Q: What does LDA give for dilute Ta in Cu (560 °C, −0.8 GPa) (remark: positive pressure is hydrostatic tension)?
A: The vacancy–solute binding energy is 0.162 eV, the ΔV_rel(solute) is 8.17 Å^3, the attempt frequency is 4.21 THz and the log10 impurity diffusivity [cm^2/s] is -14.34.

Q: What does DFT (r2SCAN) give for the (11-2) surface of HfZr2 [C2/m]?
A: The work function φ is 3.81 eV.